First-principles data

Compound  Symmetry  Theory  Largest squared electromechanical coupling factor for thickness-shear vibration [%]  Maximum e$_{31}$,f [C m⁻²]  Maximum piezoelectric energy-harvesting figure of merit (FOM) [GPa]
Ag2CdSiS4  Pmn21  r²SCAN  6.6  0.49  3.0
MgZnSeS  R3m  r²SCAN  1.4  0.19  0.5
MnTi(SO4)3  R3c  r²SCAN+U and HSE06  0.8  0.21  0.42
TlTbP$_2$Se$_6$  P2$_1$  r²SCAN+rVV10 and r²SCAN  0.5  0.11  0.13
Cu$_6$SnWS$_8$  F$\bar{4}$3m  r²SCAN  0.1  0.04  0
wurtzite beryllium telluride  -  r²SCAN  1.0  0.21  0.6
Er$_3$GaS$_6$  Cmc2$_1$  r²SCAN  0.3  0.24  0.5
MgGa$_2$Te$_4$  I$\bar{4}$  r²SCAN+rVV10 and r²SCAN  0.4  0.11  0.12
Rb$_3$V$_5$O$_{14}$  P31m  r²SCAN  5.0  0.29  0.73
iodine dioxide fluoride  P2$_1$2$_1$2$_1$  r²SCAN+rVV10 and r²SCAN  22.2  1.00  9.8
NiNb2O6  P321  r²SCAN+U and HSE06  0.1  0.98  4.2
carborundum  P3m1  r²SCAN  0.0  0.04  0